[r2SCAN+rVV10 on r2SCAN geometries] bare Cu(110) surface, recoil ejection of Cu from the surface, kick 25° from the outward normal at a random open azimuth to the Cu atom, which has 7 Cu-Cu bonds to the surface and is outermost, 0.72 nm² cell at 0 K (remark: the same calculation in r2SCAN missed its lab check on differences between elements' cohesive energies): single-point removal energy of neutral Cu with no geometry optimization = 4.48 eV
[transition-state theory on rev-vdW-DF2//r2SCAN+rVV10] Si(100)-p(2×2) (bare surface, buckled dimers), B2H6 adsorbed, 1.18 nm² of surface per supercell (remark: this method missed its lab check on desorption): Arrhenius activation energy of molecular desorption at 250 °C = 0.32 eV, log10 of the molecular desorption rate constant in s⁻¹ at 150 °C = 11.6, log10 of the molecular desorption rate constant in s⁻¹ at 250 °C = 12.4, log10 of the molecular desorption rate constant in s⁻¹ at 350 °C = 12.9
[PBE0-D3(BJ)//ωB97X-D3(BJ)] dissociation of an isolated TiClBr molecule into TiBr and Cl⁻ upon capture of a free electron (remark: not checked against measurements): thermochemical reaction threshold ΔE(0 K) = 1.41 eV
[PBE0-D3(BJ)/SMD//B3LYP-D4] aqueous cleavage of the Si-O bond of Si(OH)3-OAl(OH)3⁻ (a cluster model of a silicate of Al) by acid hydrolysis with H3O⁺, with 3 extra explicit water molecules and 1 M etchant, via an associative route (remark: this method missed its lab check; includes the metal's uptake of water; the metal may hold too few waters; forms with a further bridge, which can be much lower, were left out): reactant-complex free energy at 25 °C, referenced to the free reactants = -29.3 kJ mol⁻¹, Gibbs energy change from the separated reactants to the first intermediate (adduct) at 25 °C = 46.0 kJ mol⁻¹, G_rel of the 2nd TS (2 H transfers, T = 25 °C, zero at isolated reactants) = 56.5 kJ mol⁻¹, G(INT2, adduct) − G(separated reactants) at 25 °C = 48.5 kJ mol⁻¹, ΔG(separated reactants → product complex) at 25 °C = -2.5 kJ mol⁻¹
[DFT-LDA] perovskite cell of 8 SrHfO3 units with co-substitution of 1 Hf by Mg and 2 Sr by La, lowest-energy configuration found, zero stress, space group P1, pseudocubic axes with a ≤ b ≤ c (remark: not checked against measurements; includes local shifts around the defects): average polar displacement of Hf along a = 0.001 angstrom, mean polar displacement Δ_Hf along b = 0.009 angstrom, mean polar off-centring of hafnium along the c axis = 0.009 angstrom, P_ionic from formal oxidation states = 4.0 μC cm⁻²
[transition-state theory on RPBE//r2SCAN+rVV10] hydroxylated α-Al2O3(0001), with 15.3 bridging OH per nm², reaction O-H* + O-SiCl3* → (O)2SiCl2* + HCl (later ligand exchange; following O-H* + SiCl4 → O-SiCl3* + HCl; the grafted Si is bonded to one O of the surface), 1.37 nm² cell (remark: r2SCAN+rVV10 missed its lab check on barriers; the products lie above the transition state): lg(k/s⁻¹) at 100 °C = 1.7, lg(k/s⁻¹) at 200 °C = 3.9, lg(k/s⁻¹) at 300 °C = 5.2, lg(k/s⁻¹) at 400 °C = 6.2
[r²SCAN] non-crystalline InGaZnO4, Ga atom (with a share of the trapped electrons; neighbours O at 1.84, 1.88 and 1.98 Å; nearest metal In at 2.65 Å; 2.17 Å from the defect) at an O vacancy holding one H (charge -1; as H on metal; the missing O was bonded to 3 In and 1 Ga; nearest metals Ga at 2.0 Å, Ga at 2.2 Å, In at 2.3 Å, In at 2.3 Å and In at 2.9 Å) (remark: not checked against measurements; a learned potential made the glass; metals trap two of the electrons, and in HSE06 such forms are almost never as stable as charge +1; includes a lasting rearrangement of the glass; without the cell's charged background, about 0.2 eV higher per unit of positive charge; with the core hole its sign may differ): Ga 1s binding energy shift without final-state effects, relative to the Ga average in the defect-free film = 0.45 eV, initial-state Ga 1s core-level binding energy shift relative to the same atom in the defect-free structure = -0.03 eV
[PBEsol on r2SCAN+rVV10 geometries] Ruddlesden-Popper Sr3Ti2O7 with 2 La and 2 Na substituting for Sr per 2 formula units, lowest arrangement found, stress-free, space group Cc, the ideal Ruddlesden-Popper cell's axes a ≤ b (remark: this method missed its lab check): ε∞,aa = 5.38, clamped-ion permittivity along the b axis = 5.38, optical dielectric constant along the c axis = 4.76
[r2SCAN on HSE06 geometries] 3C-SiC (F-43m, no. 216), carbon–silicon divacancy, 3C polytype, charge +1, spin 3/2, about C3v symmetry, nucleus: C with 4 Si at 1.88 to 1.89 Å, 2.92 Å from the atom with the most spin, mean of 6 alike (remark: a state with opposed spins is lower; not HSE06's ground state; in a test radical the isotropic part was over 25% off the all-electron value): ¹³C Fermi contact term a = 6.75 MHz, ¹³C anisotropic hyperfine parameter b (A∥ = a + 2b) = 1.68 MHz
[r²SCAN] non-crystalline In2O3, O atom (bonded to 4 In; 3.21 Å from the defect) at interstitial H (charge -1; as a hydroxyl; nearest metals In at 2.4 Å, In at 2.5 Å, In at 2.6 Å, In at 2.8 Å and In at 3.1 Å) (remark: not checked against measurements; a learned potential made the glass; the structure isn't a minimum in HSE06; metals trap two of the electrons, and in HSE06 such forms are almost never as stable as charge +1; includes a lasting rearrangement of the glass; without the cell's charged background, about 0.2 eV higher per unit of positive charge; with the core hole its sign may differ): O 1s binding energy shift without final-state effects, relative to the O average in the defect-free film = 0.65 eV, initial-state O 1s core-level binding energy shift relative to the same atom in the defect-free structure = 0.44 eV
[r2SCAN+rVV10] isolated slab with 6 metal-atom layers built from bulk P21/c Hf0.5Zr0.5O2 in the (-111) orientation, Hf and Zr in alternate planes, bare, doped with 2 Y for Hf and 1 O vacancy per 44 Å² cell, dopants in the second cation layer (remark: not checked against measurements; includes a move of the O vacancy to the surface): ⟨ECoN⟩ of Y = 6.65, average Y bond length = 2.268 angstrom, average q_Bader(Y) = 2.23 e, Y–Y NN distance = 3.38 angstrom, shortest Y–V_O distance = 4.64 angstrom, mean change of the bond vectors well away from the dopants = 0.06 angstrom
[rev-vdW-DF2] the reaction Ti(Cp)* → Ti* + (Cp)* on Si/Ti-terminated C54-TiSi2(131) (axes a < b < c) (remark: this method missed its lab check; a much lower path may exist): activation energy from the adsorbed reactant = 1.71 eV